Computed values

[r2SCAN+U and HSE06] Lu2NiMnO6 (space group P21/c): static dielectric constant = 16.4
[r²SCAN] pseudowollastonite-type SrGeO3 (space group C2/c): phonon cutoff frequency = 895 cm-1, average phonon wavenumber = 346 cm-1, Debye temperature θD from the average phonon frequency = 663 K, width of the widest forbidden frequency range between phonon bands = 208 cm-1, vibrational energy at 0 K = 64.3 meV per atom, specific isochoric heat capacity cv at T = 298 K = 0.463 J g⁻¹ K⁻¹